Relaxed structures from a DFT study of Ni on Si's site at the Si core of the Lomer edge dislocation in SiC (F-43m)

They can include metastable forms and reference structures, such as a clean host or a free molecule. Learned potentials proposed many of the starting structures, and made any amorphous part.

The defect in the dipole's cell (C280NiSi279, charge +2, net moment 0.1 μB), relaxed in r2SCAN:
560
Lattice="15.3561 -15.482 -1.5404 15.3562 15.482 1.5401 0 0 12.3218" pbc="T T T"
Si 15.298 -13.828 0
C 13.908 -12.654 0.001
C 16.958 -12.731 0
Si 18.834 -9.453 0
Si 15.746 -9.401 0
Si 12.736 -9.319 0.001
Si 9.727 -9.205 0.001
C 20.437 -8.367 -0.004
C 14.276 -8.265 -0.001
C 17.318 -8.316 -0.004
C 8.188 -8.189 0.001
C 11.269 -8.203 0
Si 6.646 -5.157 0.001
Si 9.724 -5.155 0
Si 12.734 -5.069 -0.001
Si 15.735 -4.993 -0.001
Si 18.825 -4.955 -0.001
Si 21.967 -4.885 0
Si 25.118 -4.884 0.001
C 8.185 -4.168 0
C 5.173 -4.056 0.002
C 11.196 -4.05 -0.001
C 14.168 -3.906 -0.001
C 17.219 -3.864 -0.001
C 20.341 -3.796 0
C 26.741 -3.795 0.001
C 23.541 -3.698 0
Si 7.033 -1.021 -0.033
Si 9.345 -1.013 -0.01
Si 4.106 -0.714 0.006
Si 12.213 -0.674 0
Si 1.087 -0.6 0.004
Si 15.26 -0.584 0
Si 18.361 -0.519 0
Si 28.713 -0.523 0.001
Si 21.551 -0.369 0
Si 25.531 -0.369 0.001
C 15.057 -14.91 1.541
Si 14.068 -11.566 1.541
Si 17.116 -11.636 1.541
C 18.757 -10.567 1.54
C 15.66 -10.492 1.54
C 12.674 -10.373 1.541
Si 8.186 -7.178 1.541
Si 11.27 -7.182 1.541
Si 14.287 -7.197 1.54
Si 17.328 -7.199 1.539
Si 20.438 -7.211 1.539
Si 23.544 -7.211 1.541
C 6.641 -6.169 1.541
C 9.733 -6.168 1.541
C 12.778 -6.114 1.54
C 15.79 -6.086 1.539
C 18.87 -6.083 1.539
C 21.989 -6.043 1.54
Si 8.185 -3.155 1.53
Si 5.24 -3.01 1.536
Si 11.122 -3.006 1.536
Si 14.045 -2.823 1.54
Si 17.101 -2.763 1.54
Si 20.259 -2.672 1.54
Si 26.823 -2.672 1.541
Si 23.542 -2.542 1.541
C 6.759 -2.022 1.53
C 9.6 -2.028 1.53
C 12.451 -1.754 1.54
C 15.471 -1.671 1.54
C 18.564 -1.614 1.54
C 28.515 -1.617 1.542
C 21.772 -1.483 1.54
C 25.309 -1.483 1.541
Si 10.164 1.436 1.538
Si 6.234 1.459 1.533
Si 3.023 1.583 1.54
Si 13.341 1.598 1.54
Si 16.425 1.661 1.54
Si 19.442 1.755 1.54
Si 27.642 1.754 1.541
Si 22.256 2.081 1.54
Si 24.831 2.082 1.541
C 8.193 2.406 1.531
C 4.771 2.65 1.545
C 11.61 2.659 1.54
C 14.774 2.758 1.541
C 17.823 2.829 1.541
C 20.706 3.047 1.54
C 26.382 3.048 1.54
C 23.543 3.322 1.54
Si 6.631 5.937 1.54
Si 12.914 6.045 1.544
Si 15.989 6.088 1.542
Si 18.996 6.165 1.541
Si 22.003 6.277 1.541
C 8.192 7.104 1.54
C 11.31 7.135 1.546
C 14.424 7.18 1.543
C 17.459 7.22 1.542
C 20.463 7.279 1.541
Si 18.99 10.41 1.542
Si 12.905 10.53 1.542
Si 15.99 10.487 1.542
C 14.506 11.616 1.542
C 17.554 11.568 1.544
C 3.901 -1.774 1.551
Si 9.771 5.96 1.551
Si 15.305 -13.824 3.081
C 13.91 -12.654 3.081
C 16.962 -12.729 3.081
Si 15.744 -9.399 3.081
Si 18.826 -9.445 3.081
Si 12.735 -9.318 3.081
Si 9.727 -9.205 3.081
C 20.432 -8.361 3.081
C 14.274 -8.264 3.08
C 17.313 -8.31 3.08
C 8.188 -8.189 3.081
C 11.268 -8.202 3.081
Si 6.648 -5.152 3.079
Si 9.722 -5.149 3.077
Si 12.733 -5.068 3.079
Si 15.735 -4.994 3.08
Si 18.824 -4.955 3.08
Si 21.967 -4.885 3.081
Si 25.118 -4.884 3.081
C 8.182 -4.156 3.075
C 5.178 -4.048 3.08
C 11.196 -4.047 3.077
C 14.168 -3.906 3.08
C 17.219 -3.864 3.08
C 20.341 -3.796 3.08
C 26.742 -3.795 3.081
C 23.541 -3.698 3.081
Si 7.04 -1.027 3.079
Si 9.34 -1.029 3.079
Si 4.162 -0.682 3.08
Si 12.205 -0.675 3.08
Si 1.11 -0.591 3.082
Si 15.255 -0.584 3.08
Si 18.358 -0.519 3.08
Si 28.723 -0.521 3.081
Si 21.55 -0.369 3.08
Si 25.534 -0.369 3.081
C 5.89 0.38 3.074
C 10.486 0.382 3.08
C 2.788 0.511 3.082
C 13.585 0.517 3.08
C 16.671 0.576 3.081
C 19.765 0.672 3.08
C 27.32 0.671 3.081
C 22.727 1.066 3.08
C 24.359 1.067 3.081
Si 8.19 3.579 3.081
Si 4.903 3.763 3.086
Si 11.476 3.764 3.081
Si 14.614 3.852 3.081
Si 17.661 3.918 3.081
Si 20.611 4.099 3.08
Si 26.476 4.099 3.081
Si 23.543 4.287 3.081
C 6.597 4.776 3.08
C 9.783 4.78 3.08
C 12.977 4.922 3.081
C 16.073 4.993 3.081
C 19.059 5.109 3.081
C 22.015 5.272 3.081
C 25.073 5.272 3.081
Si 11.299 8.28 3.084
Si 14.406 8.289 3.083
Si 17.444 8.288 3.082
Si 20.459 8.299 3.082
C 9.742 9.442 3.081
C 12.863 9.406 3.083
C 15.941 9.398 3.083
C 18.953 9.367 3.083
Si 17.667 12.647 3.086
Si 14.62 12.716 3.083
C 16.247 13.802 3.084
C 15.057 -14.91 4.621
Si 14.068 -11.566 4.621
Si 17.116 -11.636 4.621
C 18.757 -10.567 4.621
C 15.66 -10.492 4.621
C 12.674 -10.373 4.621
Si 8.186 -7.176 4.621
Si 11.268 -7.179 4.621
Si 14.286 -7.196 4.621
Si 17.328 -7.199 4.622
Si 20.438 -7.211 4.622
Si 23.545 -7.211 4.62
C 6.642 -6.164 4.621
C 9.73 -6.161 4.621
C 12.776 -6.112 4.62
C 15.79 -6.086 4.622
C 18.87 -6.083 4.622
C 21.989 -6.043 4.621
Si 8.186 -3.16 4.621
Si 5.248 -3.009 4.621
Si 11.125 -3.009 4.62
Si 14.044 -2.822 4.62
Si 17.101 -2.763 4.62
Si 20.258 -2.672 4.62
Si 26.825 -2.671 4.621
Si 23.542 -2.542 4.621
C 6.767 -2.033 4.621
C 9.605 -2.037 4.62
C 3.923 -1.757 4.621
C 12.45 -1.754 4.62
C 15.47 -1.67 4.62
C 18.563 -1.614 4.62
C 28.521 -1.615 4.621
C 21.772 -1.483 4.621
C 25.311 -1.483 4.621
Si 6.235 1.45 4.621
Si 10.15 1.439 4.62
Si 3.038 1.594 4.621
Si 13.334 1.599 4.62
Si 16.421 1.661 4.62
Si 19.441 1.756 4.62
Si 27.644 1.755 4.621
Si 22.256 2.081 4.62
Si 24.832 2.082 4.621
C 8.187 2.408 4.621
C 4.775 2.654 4.621
C 11.603 2.657 4.621
C 14.77 2.757 4.621
C 17.821 2.829 4.621
C 20.705 3.047 4.621
C 26.383 3.047 4.621
C 23.544 3.321 4.621
Si 6.624 5.944 4.621
Si 9.756 5.944 4.621
Si 12.907 6.04 4.621
Si 15.986 6.087 4.621
Si 18.996 6.164 4.621
Si 22.003 6.277 4.621
C 8.188 7.104 4.621
C 11.3 7.126 4.621
C 14.419 7.176 4.622
C 17.458 7.219 4.622
C 20.463 7.279 4.622
Si 18.994 10.414 4.621
Si 12.907 10.532 4.622
Si 15.993 10.489 4.623
C 14.509 11.618 4.623
C 17.558 11.571 4.625
Si 15.298 -13.828 6.162
C 13.908 -12.654 6.161
C 16.958 -12.731 6.161
Si 18.833 -9.453 6.161
Si 15.745 -9.401 6.161
Si 12.735 -9.318 6.16
Si 9.727 -9.205 6.16
C 20.437 -8.367 6.165
C 14.276 -8.265 6.161
C 17.317 -8.316 6.165
C 8.188 -8.189 6.16
C 11.268 -8.202 6.16
Si 6.648 -5.152 6.163
Si 9.722 -5.149 6.164
Si 12.733 -5.068 6.162
Si 15.735 -4.993 6.161
Si 18.824 -4.955 6.161
Si 21.968 -4.885 6.161
Si 25.119 -4.884 6.161
C 8.182 -4.156 6.167
C 5.178 -4.048 6.163
C 11.196 -4.047 6.163
C 14.168 -3.905 6.161
C 17.219 -3.864 6.161
C 20.341 -3.796 6.161
C 26.743 -3.795 6.161
C 23.542 -3.698 6.161
Si 7.04 -1.027 6.164
Si 9.341 -1.029 6.162
Si 4.162 -0.682 6.163
Si 12.205 -0.675 6.16
Si 1.11 -0.591 6.162
Si 15.255 -0.584 6.16
Si 18.358 -0.519 6.16
Si 28.723 -0.521 6.162
Si 21.551 -0.369 6.161
Si 25.534 -0.369 6.162
C 5.89 0.38 6.169
C 10.486 0.382 6.161
C 2.788 0.51 6.161
C 13.584 0.516 6.161
C 16.671 0.576 6.161
C 19.765 0.671 6.161
C 27.32 0.671 6.161
C 22.727 1.066 6.16
C 24.359 1.066 6.161
Si 8.19 3.579 6.16
Si 4.903 3.763 6.156
Si 11.476 3.764 6.16
Si 14.614 3.852 6.161
Si 17.661 3.918 6.161
Si 20.611 4.099 6.16
Si 26.476 4.099 6.161
Si 23.543 4.286 6.161
C 6.597 4.776 6.162
C 9.783 4.78 6.162
C 12.977 4.922 6.161
C 16.073 4.993 6.161
C 19.059 5.108 6.161
C 22.015 5.272 6.161
C 25.073 5.271 6.161
Si 11.299 8.28 6.158
Si 14.406 8.289 6.16
Si 17.445 8.289 6.161
Si 20.46 8.301 6.161
C 9.742 9.442 6.161
C 12.864 9.406 6.16
C 15.942 9.397 6.161
C 18.956 9.37 6.161
Si 14.626 12.718 6.162
Si 17.681 12.656 6.162
C 16.258 13.808 6.162
C 15.039 -14.915 7.701
Si 14.066 -11.567 7.702
Si 17.11 -11.646 7.704
C 18.765 -10.586 7.713
C 15.661 -10.494 7.702
C 12.673 -10.373 7.7
Si 8.186 -7.178 7.701
Si 11.271 -7.183 7.701
Si 14.287 -7.197 7.701
Si 17.329 -7.199 7.702
Si 20.44 -7.211 7.702
Si 23.547 -7.211 7.701
C 6.641 -6.169 7.701
C 9.733 -6.168 7.701
C 12.778 -6.114 7.701
C 15.791 -6.086 7.701
C 18.871 -6.083 7.702
C 21.99 -6.043 7.701
Si 8.185 -3.156 7.712
Si 5.24 -3.011 7.707
Si 11.123 -3.006 7.704
Si 14.045 -2.822 7.7
Si 17.101 -2.763 7.701
Si 20.259 -2.671 7.701
Si 26.823 -2.672 7.701
Si 23.542 -2.542 7.701
C 6.76 -2.022 7.712
C 9.6 -2.028 7.71
C 3.901 -1.774 7.692
C 12.451 -1.754 7.701
C 15.471 -1.67 7.701
C 18.564 -1.614 7.701
C 28.515 -1.617 7.701
C 21.773 -1.483 7.701
C 25.309 -1.483 7.701
Si 10.164 1.436 7.703
Si 6.234 1.459 7.71
Si 3.023 1.583 7.703
Si 13.341 1.598 7.701
Si 16.425 1.661 7.701
Si 19.442 1.755 7.701
Si 27.642 1.754 7.702
Si 22.256 2.081 7.7
Si 24.832 2.081 7.702
C 8.193 2.406 7.711
C 4.771 2.65 7.697
C 11.61 2.659 7.702
C 14.774 2.758 7.701
C 17.823 2.829 7.701
C 20.706 3.047 7.701
C 26.382 3.047 7.701
C 23.544 3.322 7.701
Si 6.631 5.937 7.702
Si 9.771 5.959 7.691
Si 12.914 6.044 7.698
Si 15.99 6.088 7.7
Si 18.997 6.165 7.7
Si 22.003 6.277 7.7
C 8.192 7.104 7.702
C 11.31 7.134 7.697
C 14.424 7.179 7.7
C 17.46 7.22 7.701
C 20.464 7.28 7.7
Si 18.994 10.414 7.702
Si 12.906 10.53 7.7
Si 15.993 10.488 7.699
C 14.509 11.617 7.7
C 17.558 11.57 7.698
Si 15.28 -13.832 9.242
C 13.897 -12.654 9.242
C 16.926 -12.738 9.242
Si 18.834 -9.452 9.241
Si 15.746 -9.401 9.241
Si 12.736 -9.319 9.241
Si 9.728 -9.205 9.241
C 20.439 -8.367 9.241
C 14.277 -8.266 9.241
C 17.318 -8.315 9.241
C 8.188 -8.189 9.241
C 11.269 -8.203 9.241
Si 6.646 -5.157 9.241
Si 9.725 -5.155 9.241
Si 12.734 -5.069 9.241
Si 15.735 -4.993 9.241
Si 18.825 -4.954 9.241
Si 21.968 -4.885 9.241
Si 25.119 -4.884 9.241
C 8.185 -4.168 9.242
C 5.173 -4.056 9.241
C 11.196 -4.05 9.242
C 14.168 -3.906 9.241
C 17.219 -3.864 9.241
C 20.342 -3.795 9.241
C 26.742 -3.795 9.242
C 23.542 -3.698 9.241
Si 4.106 -0.714 9.237
Si 12.213 -0.674 9.241
Si 1.087 -0.6 9.239
Si 15.259 -0.584 9.24
Si 18.361 -0.519 9.241
Si 28.714 -0.523 9.241
Si 21.551 -0.369 9.241
Si 25.531 -0.369 9.242
C 5.776 0.324 9.218
C 10.505 0.387 9.246
C 2.745 0.491 9.237
C 13.595 0.516 9.242
C 16.676 0.575 9.241
C 19.767 0.671 9.241
C 27.313 0.67 9.242
C 22.727 1.067 9.241
C 24.357 1.066 9.242
Si 8.258 3.602 9.224
Si 4.926 3.741 9.225
Si 11.505 3.771 9.239
Si 14.626 3.853 9.241
Si 17.666 3.918 9.241
Si 20.613 4.099 9.241
Si 26.476 4.099 9.241
Si 23.544 4.287 9.241
C 9.822 4.811 9.229
C 12.995 4.93 9.239
C 16.08 4.996 9.241
C 19.062 5.11 9.241
C 22.016 5.273 9.241
C 25.073 5.272 9.241
Si 11.301 8.28 9.24
Si 14.408 8.289 9.241
Si 17.445 8.288 9.241
Si 20.459 8.299 9.241
C 9.743 9.441 9.241
C 12.865 9.406 9.241
C 15.942 9.398 9.24
C 18.954 9.367 9.241
Si 17.667 12.646 9.237
Si 14.62 12.715 9.24
C 16.247 13.801 9.239
Si 7.033 -1.021 9.276
Si 9.345 -1.013 9.251
C 6.619 4.756 9.252
C 15.039 -14.914 10.783
Si 14.066 -11.567 10.782
Si 17.11 -11.646 10.78
C 18.765 -10.586 10.77
C 15.661 -10.494 10.781
C 12.674 -10.373 10.782
Si 8.186 -7.178 10.782
Si 11.271 -7.183 10.782
Si 14.288 -7.197 10.781
Si 17.329 -7.199 10.78
Si 20.44 -7.211 10.78
Si 23.547 -7.211 10.782
C 6.64 -6.169 10.782
C 9.733 -6.169 10.782
C 12.778 -6.115 10.781
C 15.791 -6.086 10.781
C 18.871 -6.083 10.781
C 21.99 -6.043 10.781
Si 8.186 -3.171 10.782
Si 5.233 -3.022 10.782
Si 11.124 -3.008 10.781
Si 14.045 -2.823 10.781
Si 17.102 -2.763 10.781
Si 20.259 -2.671 10.781
Si 26.822 -2.673 10.782
Si 23.542 -2.542 10.782
C 6.758 -2.054 10.782
C 9.598 -2.035 10.781
C 3.897 -1.78 10.782
C 12.451 -1.755 10.781
C 15.472 -1.671 10.781
C 18.564 -1.614 10.781
C 28.512 -1.618 10.782
C 21.773 -1.483 10.781
C 25.307 -1.484 10.782
Ni 6.03 1.345 10.782
Si 10.245 1.472 10.781
Si 2.967 1.551 10.782
Si 13.368 1.603 10.781
Si 16.434 1.661 10.781
Si 19.446 1.755 10.781
Si 27.635 1.754 10.782
Si 22.256 2.081 10.781
Si 24.83 2.082 10.782
C 4.656 2.585 10.782
C 8.605 2.577 10.782
C 11.684 2.67 10.782
C 14.797 2.76 10.782
C 17.831 2.83 10.782
C 20.708 3.048 10.782
C 26.378 3.048 10.782
C 23.543 3.322 10.782
Si 6.635 5.938 10.782
Si 9.774 5.958 10.782
Si 12.917 6.045 10.782
Si 15.991 6.088 10.782
Si 18.997 6.165 10.781
Si 22.003 6.277 10.781
C 8.195 7.103 10.782
C 11.312 7.133 10.782
C 14.426 7.18 10.782
C 17.46 7.22 10.782
C 20.464 7.28 10.782
Si 18.99 10.41 10.781
Si 12.905 10.53 10.782
Si 15.99 10.487 10.781
C 14.507 11.616 10.781
C 17.554 11.568 10.78
C 5.776 0.324 12.346
C 10.506 0.387 12.317
C 2.745 0.491 12.328
C 13.595 0.516 12.321
C 16.676 0.575 12.322
C 19.767 0.671 12.322
C 27.312 0.67 12.322
C 22.727 1.067 12.322
C 24.357 1.067 12.322
Si 8.258 3.602 12.34
Si 4.926 3.741 12.339
Si 11.505 3.771 12.325
Si 14.626 3.853 12.322
Si 17.666 3.918 12.322
Si 20.613 4.099 12.322
Si 26.476 4.099 12.322
Si 23.544 4.287 12.322
C 6.619 4.756 12.311
C 9.823 4.811 12.335
C 12.995 4.93 12.325
C 16.08 4.996 12.323
C 19.061 5.11 12.323
C 22.016 5.273 12.322
C 25.073 5.272 12.322
Si 11.301 8.28 12.324
Si 14.407 8.289 12.323
Si 17.444 8.287 12.323
Si 20.458 8.299 12.322
C 9.743 9.442 12.322
C 12.864 9.406 12.323
C 15.941 9.398 12.323
C 18.953 9.367 12.323
Si 17.663 12.643 12.323
Si 14.617 12.714 12.323
C 16.242 13.8 12.323
